Simulation summary

bcc niobium, vacancy adjacent to a substitutional vanadium dopant, in the energetically most favorable arrangement on its migration route by DFT (PBEsol) → local moment on the solute 0.0 μB, change in the total moment from the defect 0.0 μB